Simulation summary

reaction Ir(acac)(CO)2(g) + 3/2 O2(g) → Ir(s) + 7 CO(g) + 7/2 H2(g), acac: acetylacetonate; optB88-vdW//rev-vdW-DF2 (remark: this method missed its lab check, putting depositions too far uphill); reaction energy (electronic) 1.95 eV; ΔG at 200 °C with each gas at 1 bar -4.57 eV; ΔG at 300 °C with each gas at 1 bar -5.70 eV; ΔG at 400 °C with each gas at 1 bar -6.84 eV
aqueous conversion of [In(NCS)(H2O)5]²⁺ (octahedral, singlet, ligand bound by 1 N) to [In(NCS)(H2O)6]²⁺ (pentagonal bipyramidal, singlet, ligand bound by 1 N), balanced by liquid water; ligand, in any protonation state: thiocyanate; PBE0-D3(BJ)/SMD//B3LYP-D4 with no outer waters (remark: not checked against measurements); ΔG°(25 °C) 24.8 kJ/mol
lone Pt atom on a one-layer-thick, defect-free h-BN membrane without a substrate, where it lands, in a periodic sheet of 72 atoms; r2SCAN+rVV10; energy of the highest occupied state referenced to the atom-side vacuum level -5.37 eV; lowest unoccupied molecular orbital (LUMO) energy with respect to the vacuum on the atom's side of the sheet -3.27 eV
B3 aluminum arsenide, P$_{As}$, neutral; PBEsol; distance between P and its 4 nearest Al neighbours 2.40 Å; harmonic phosphorus–aluminum stretch constant for the 4 closest aluminum atoms 5.6 eV/Å²
zincblende indium arsenide [No. 216], H$_{i}$, charge +1, no free-carrier scattering, 1e20 defects/cm³, 300 K, relaxation-time approximation; r2SCAN + T-matrix and Boltzmann transport (remark: this method missed its lab check on dopants that give free carriers; the defect's scattering is probably a little low; the host's gap nearly or wholly closes in this functional; rough, as an atom is too loosely held to be harmonic); phonon frequency f_50 at 50% of the accumulated κ$_{ph}$ 0.94 THz; phonon mean free path at 50% cumulative thermal conductivity 160 nm
SiH$_{4}$ adsorbed on OH-terminated 4H-SiC(0001), with one OH on each top Si atom, coverage 1.02 per nm², intact; r2SCAN+rVV10 (remark: not checked against measurements; an idealized termination); adsorption energy E$_{ads}$ (negative = exothermic) -0.20 eV
cyclo[CH(SiH$_{3}$)CHCHCHCH]* + * → cyclo[CH(SiH$_{2}$)CHCHCHCH]* + H* on CoSi$_{2}$(110) (Co/Si-terminated); harmonic transition-state theory on optB88-vdW//rev-vdW-DF2 (remark: the same calculation in rev-vdW-DF2 missed its lab check on barriers; it probably has a faster way to split; DFT didn't follow the whole path); log10(k$_{f}$/s⁻¹) at 200 °C 10.3; log10(k$_{f}$/s⁻¹) at 300 °C 10.6; log10(k$_{f}$/s⁻¹) at 400 °C 10.9; common logarithm of the rate constant of the back reaction in s⁻¹ per site, at 300 °C and unit coverages 5.4; log10 of the reaction probability per gas-surface collision at 300 °C 0.0
InCl(OH) + Cl channel of gas-phase InCl$_{2}$(OH) dissociation; r2SCAN-D4//ωB97X-D3(BJ) (remark: not checked against measurements); bond strength (BDE, 0 K) 3.63 eV
the gas-phase ligand exchange MoCl5 + SiH(CH3)3 → MoHCl4 + SiCl(CH3)3; ωB97X-D3(BJ); change in entropy from reactants to products at 298 K and 1 bar 12.5 J/(mol K); ΔZPE of reaction 0.0 kJ/mol
rutile SnO2 [P42/mnm], C on O's site, charge -1, spin 1/2, about C2v symmetry, nucleus: Sn with 5 O at 2.06 to 2.12 Å and 1 C at 2.08 Å, 2.08 Å from the atom with the most spin, mean of 3 alike; HSE06 (remark: the isotropic part lacks core polarization); smallest-magnitude ¹¹⁹Sn A-tensor principal component 638 MHz; intermediate-magnitude principal value of the ¹¹⁹Sn hyperfine tensor 666 MHz; largest-magnitude ¹¹⁹Sn A-tensor principal component 689 MHz
product complex (PC) for Pt(CH$_{2}$CHCH$_{2}$)$_{2}$ + HCl → Pt(CH$_{2}$CHCH$_{2}$)Cl + CH$_{3}$CHCH$_{2}$ (protolysis, gas phase), singlet; ωB97X-D3(BJ); ΔS(298 K, 1 bar) relative to separated reactants -123.4 J/(mol K); Hirshfeld fragment charge (first reactant) 0.33 e
interstitial H near the interface of amorphous Al2O3 on β-Ga2O3(-201), 5.3 Å into the amorphous Al2O3 from interface 1, bonded to 1 O at charge +1, bonded to 2 Al at charge -1; HSE06 (remark: one site in one model; a metastable level; this method missed its lab check); (0/-1) charge transition level above the VBM of β-Ga$_{2}$O$_{3}$ 2.45 eV; transition level below conduction band of β-Ga2O3 (0/-1) 1.74 eV; 0/-1 trap level above the valence band edge of amorphous Al$_{2}$O$_{3}$ 1.78 eV; separation between the amorphous Al$_{2}$O$_{3}$ conduction-band edge and the 0/-1 trap level, E$_{C}$ − E$_{t}$ 3.66 eV
a regular Si-N bond near the interface of Si2N2O on Si(001), 2.2 Å into the amorphous Si2N2O from interface 1, total charge 0, reaction: Si-N + HF → Si-F + H-N; HSE06 (remark: one path at one site in one model; the bonds that change differ from those named; may include a change elsewhere in the stack; more than one step, with one saddle converged; not checked against measurements); apparent activation energy relative to the separated neutral site and gas-phase HF 1.60 eV
cuprite cuprous oxide, Ag$_{Cu}$, with the pure elements as reservoirs; HSE06 (remark: not checked against measurements); defect formation energy at mid-gap 0.79 eV; favoured charge state with the Fermi energy at the middle of the band gap 0.00 e; formation energy (charge 0, Fermi level at VBM) 0.79 eV
reaction of the OH⁻ anion with Si(OH)$_{3}$–NHSi(CH$_{3}$)$_{3}$ (model compound for SiCN) that cleaves the Si–N linkage in water, 3 further explicit waters, etchant at 1 mol/L, associative path; ωB97M-V/C-PCM//B3LYP-D4 (remark: this method missed its lab check; the change with temperature is unreliable; ωB97M-V's Si-N barriers are far below those from measured etch rates); log₁₀(k$_{TST}$/s⁻¹) per bond (80 °C, [etchant] = 1 M) 2.8
α-cristobalite SiO$_{2}$(101) surface with 4.9 single silanol groups per nm², band of the scissor of CH2 bonded to two C (mixed with the antisymmetric deformation of CH3 bonded to O; antisymmetric deformation of CH3 bonded to C; 2 modes per cell) at the reacting site after the step O-H* + Si(nPr)(OMe)3 → O-Si(nPr)(OMe)2* + MeOH, 1.6 nm² cell; PBEsol (remark: not checked against measurements; the product may have lower forms); infrared intensity per cell for polarization perpendicular to the surface 1.1 km/mol
surface decomposition of CH$_{3}$CH$_{2}$CH$_{2}$* to CH$_{3}$CHCH$_{2}$* + H* on the Al termination of Al$_{3}$Ti(110); RPBE//rev-vdW-DF2; E$_{a}$ from the adsorbed reactant 1.32 eV
atomic O adsorbed on fluorinated monoclinic HfO2(-111), with 18.3 F per nm², coverage 0.76 per nm²; rev-vdW-DF2//r2SCAN+rVV10 (remark: not checked against measurements; the surface is metastable, as it has a lower form; a bond of the surface opens); adsorption energy E$_{ads}$ (negative = exothermic) -2.04 eV; adsorption energy E$_{ads}$, with ½ E(O$_{2}$) as the adsorbate reference 1.04 eV
gas-phase dissociative electron attachment e⁻ + GaCpCl2 → GaCl2 + Cp⁻; ωB97M-V//ωB97X-D3(BJ) (remark: not checked against measurements); reaction threshold energy from thermochemistry at 0 K 0.80 eV
Al(N(CH$_{3}$)$_{2}$)2Br* → Al(N(CH$_{3}$)$_{2}$)2* + Br* on the Al-terminated Al$_{3}$Ta(110) surface; optB88-vdW//rev-vdW-DF2 (remark: this method puts whole depositions too far uphill); surface reaction energy ΔE, each adsorbate in its own cell 0.60 eV
GaN(10$\bar{1}$0) with all top-layer Ga and N atoms singly terminated by OH and H, respectively, etch step *Ga + *NH2 + HF(g) → *Ga-F + NH3(g) (HF turning NH2 into NH3; once the site has reacted with 1 HF), 0.99 nm² cell; r2SCAN+rVV10 (remark: not checked against measurements; a higher saddle may lie on the way; the saddle covers only a later part of the step); activation barrier relative to the adsorbed reactants 1.09 eV; transition-state energy relative to the separated reactants 0.30 eV
non-crystalline In-Zn oxide of metal composition In:Zn = 1:5, H atom (neighbours In at 1.74 Å (which has 4 O), In at 2.35 Å (4 O); nearest O at 2.85 and 2.97 Å) at an O vacancy holding two H (charge 0; as two H on metals; the missing O was bonded to 3 In; nearest metals In at 2.0 Å, In at 2.3 Å, In at 2.8 Å, Zn at 3.5 Å and Zn at 3.6 Å); r2SCAN (remark: such values missed their lab check, which had only other elements; a learned potential made the glass); quadrupolar coupling C_Q(²H) 0.064 MHz; electric-field-gradient (EFG) asymmetry η 0.12
Ti-alloyed polar Pca2₁ HfO$_{2}$ with Ti on 9.38% of cation sites, stress-free, one quasi-random Hf29Ti3O64 cell, uniform polarization reversal with oxygen crossing the cation planes, through Pbcm; r2SCAN (remark: the same calculation in r2SCAN+rVV10 missed its lab check; real films switch at far lower fields); intrinsic coercive field from max. dE/dP along the path, forward switching 16.3 MV/cm; E$_{c}$ (intrinsic, max. path slope, backward) 16.4 MV/cm
Si(100)-(2×1) with two Cl atoms per dimer, one at each end, reacted GaEt3 (split into C4H10ClGa (with Cl from the slab, with no bond to the surface) and C2H5 (on Si)), coverage 0.85 per nm²; r2SCAN on r2SCAN+rVV10 geometries (remark: other products may be lower); adsorption-induced vacuum level shift ΔE$_{vac}$ (relative to the surface without adsorbate) -0.06 eV
amorphous InGaZnO4, Zn atom (bonded to 4 O; to 5 O without the defect; 2.19 Å from the defect) at an O vacancy holding one H (charge -1; as H on metal; the missing O was bonded to 2 In and 2 Zn; nearest metals Zn at 1.6 Å, Zn at 2.2 Å, In at 2.3 Å, In at 2.6 Å and Zn at 3.1 Å); LAK on r2SCAN geometries (remark: such values missed their lab check; a learned potential made the glass; it may ionize in a larger cell; metals trap two of the electrons, and in HSE06 such forms are almost never as stable as charge +1; includes a lasting rearrangement of the glass); electric quadrupole interaction constant C_Q(⁶⁷Zn) 19.5 MHz
pair of neutral Sr and Re atoms in vacuum, lowest electronic state found, head-on collision, by centre-of-mass energy; scalar-relativistic LDA (remark: not checked against measurements; lacks spin-orbit coupling, which matters here); distance of closest approach at 1 eV 1.941 Å; distance of closest approach at 3 eV 1.834 Å; distance of closest approach at 10 eV 1.640 Å; distance of closest approach at 30 eV 1.429 Å; distance of closest approach at 100 eV 1.172 Å
monoclinic P21/c Hf$_{0.5}$Zr$_{0.5}$O$_{2}$ with 12.5% cation-site Bi doping and 3.12% of O sites vacant for charge compensation, stress-free, one quasi-random Hf14Zr14Bi4O62 cell; HSE06 (remark: not checked against measurements); computed electronic band gap (counting any defect levels) 3.71 eV
non-crystalline In–Ga–Zn oxide with [In]:[Ga]:[Zn] = 2:2:1, Ga atom (bonded to 4 O at 1.83 to 1.93 Å), defect-free, quenched sample 8; HSE06 on r2SCAN geometries (remark: such values missed their lab check; a learned potential made the glass); C_Q (e²qQ/h) of ⁷¹Ga 12.6 MHz
step SiI(ad) + H(ad) → HI(ad) + Si(ad) on the Ni termination of δ-Ni$_{2}$Si(100) in the b < a < c cell setting; rev-vdW-DF2 (remark: this method missed its lab check; a bond is so stretched that an adsorbate may be little more than its pieces; a lower path, on which other bonds change too, may exist); energy barrier measured from the isolated adsorbed reactants 1.25 eV
amorphous Al$_{2}$O$_{3}$ with 7.2 OH groups/nm², C atom (bonded to 3 H and In; one of 3 alike) of intact adsorbed InMe3, coverage 0.90 per nm²; PBEsol ΔSCF on r2SCAN+rVV10 geometries (remark: not checked against measurements; one small patch, and a learned potential made the glass; the surface is metastable, as it has a lower form; at best metastable, as a reacted form is lower; a bond of the surface opens); chemical shift ΔE$_{b}$ of the C 1s core level relative to C with 3 H and one In as bonded neighbours in an isolated In(CH3)3 molecule -1.50 eV
a free-standing (112) film of 12 cation layers cut from tetragonal (P42/nmc) Hf0.5Zr0.5O2, indexed on a 3.6 × 3.6 × 5.2 Å cell, Hf and Zr in alternate planes, bare; LDA on r2SCAN+rVV10 geometries (remark: not checked against measurements; it may have no barrier to the lower form; only metastable); surface energy σ (mean of both faces) 1.86 J/m^2; energy difference E − E$_{m}$ (m: bulk monoclinic P21/c phase) 438.7 meV per cation; magnitude of the vacuum-level step across the film 0.00 eV
molybdenum mononitride [No. 62], Cu impurity, rich limits set by the pure elements or spontaneous vacancies, ignoring other compounds; r2SCAN (remark: this method missed its lab check; the perfect host can distort, which makes this less sure; this route is in doubt); equilibrium activation energy Q for diffusion via Mo vacancies in the Mo-rich limit, measured from its lowest-energy site 3.27 eV; N-rich equilibrium activation enthalpy of diffusion via V_Mo, with its most stable site as the zero of energy 2.24 eV